First-principles data

Crystal  Space group  System  Method  Remark  Result
SrGaSn  P63/mmc  r2SCAN structure  PBEsol + Boltzmann transport with a constant relaxation time  the same calculation in r2SCAN missed its lab check on Hall coefficients for a constant mean free path; so anisotropic that a polycrystal's value can lie far from the mean  ordinary weak-field Hall coefficient at 295 K (negative if electron-like) (field along a) -4.16 ×10⁻¹⁰ m³/C; ordinary weak-field Hall coefficient at 295 K (negative if electron-like) (field along c) -52.9 ×10⁻¹⁰ m³/C; ordinary weak-field Hall coefficient at 295 K (negative if electron-like) (averaged over directions) -20.4 ×10⁻¹⁰ m³/C
La₇Os₄C₉  No. 12  crystal structure from r²SCAN, cell edges b, c, a in order of increasing length  LAK + Boltzmann transport with a constant mean free path  the same calculation in r2SCAN missed its lab check  ordinary weak-field Hall coefficient at 295 K (negative if electron-like) (averaged over directions) 9.24 ×10⁻¹⁰ m³/C
YRhB₄  No. 55  at the r2SCAN equilibrium geometry, lattice constants ordered c < a < b  r2SCAN with spin–orbit coupling + Boltzmann transport with a constant mean free path  the same calculation in r2SCAN missed its lab check; the mean Hall coefficient's sign depends on the scattering that is assumed  ordinary weak-field Hall coefficient at 295 K (negative if electron-like) (field along a) -2.83 ×10⁻¹⁰ m³/C; ordinary weak-field Hall coefficient at 295 K (negative if electron-like) (field along b) 3.68 ×10⁻¹⁰ m³/C; ordinary weak-field Hall coefficient at 295 K (negative if electron-like) (field along c) -4.99 ×10⁻¹⁰ m³/C; ordinary weak-field Hall coefficient at 295 K (negative if electron-like) (averaged over directions) -1.38 ×10⁻¹⁰ m³/C
LaAu  No. 63  structure optimized with r2SCAN, axes chosen so that b > c > a  HSE06 + Boltzmann transport with a constant relaxation time  the same calculation in r2SCAN missed its lab check on Hall coefficients for a constant mean free path; the mean Hall coefficient's sign depends on the scattering that is assumed  ordinary weak-field Hall coefficient at 295 K (negative if electron-like) (field along a) -3.44 ×10⁻¹⁰ m³/C; ordinary weak-field Hall coefficient at 295 K (negative if electron-like) (field along b) -3.39 ×10⁻¹⁰ m³/C; ordinary weak-field Hall coefficient at 295 K (negative if electron-like) (field along c) -2.37 ×10⁻¹⁰ m³/C; ordinary weak-field Hall coefficient at 295 K (negative if electron-like) (averaged over directions) -3.07 ×10⁻¹⁰ m³/C
epsilon-TaN  No. 189  DFT-r2SCAN optimised crystal structure  PBEsol + Boltzmann transport with a constant relaxation time  the same calculation in r2SCAN missed its lab check on Hall coefficients for a constant mean free path; the mean Hall coefficient's sign depends on the scattering that is assumed  ordinary weak-field Hall coefficient at 295 K (negative if electron-like) (field along a) 5.45 ×10⁻¹⁰ m³/C; ordinary weak-field Hall coefficient at 295 K (negative if electron-like) (field along c) -0.885 ×10⁻¹⁰ m³/C; ordinary weak-field Hall coefficient at 295 K (negative if electron-like) (averaged over directions) 3.34 ×10⁻¹⁰ m³/C
LaZn₄  No. 63  at the r2SCAN equilibrium geometry, lattice constants ordered c < a < b  r2SCAN with spin–orbit coupling + Boltzmann transport with a constant mean free path  the same calculation in r2SCAN missed its lab check  ordinary weak-field Hall coefficient at 295 K (negative if electron-like) (field along a) 1.07 ×10⁻¹⁰ m³/C; ordinary weak-field Hall coefficient at 295 K (negative if electron-like) (field along b) -1.46 ×10⁻¹⁰ m³/C; ordinary weak-field Hall coefficient at 295 K (negative if electron-like) (field along c) -2.38 ×10⁻¹⁰ m³/C; ordinary weak-field Hall coefficient at 295 K (negative if electron-like) (averaged over directions) -0.925 ×10⁻¹⁰ m³/C
PdH  No. 225  -  PBEsol + Boltzmann transport with electron-phonon scattering  the same calculation in r2SCAN missed its lab check on Hall coefficients for a constant mean free path; the lattice has imaginary phonons at 295 K in one or more functionals; the phonons aren't converged  ordinary weak-field Hall coefficient at 295 K (negative if electron-like) -0.430 ×10⁻¹⁰ m³/C; phonon-limited Hall mobility at 295 K 1.1 cm²/(V s)
D023 Pd₃Tl  -  DFT-r2SCAN optimised crystal structure  r2SCAN + Boltzmann transport with a constant mean free path  this method missed its lab check  ordinary weak-field Hall coefficient at 295 K (negative if electron-like) (field along a) 21.6 ×10⁻¹⁰ m³/C; ordinary weak-field Hall coefficient at 295 K (negative if electron-like) (field along c) -0.250 ×10⁻¹⁰ m³/C; ordinary weak-field Hall coefficient at 295 K (negative if electron-like) (averaged over directions) 14.3 ×10⁻¹⁰ m³/C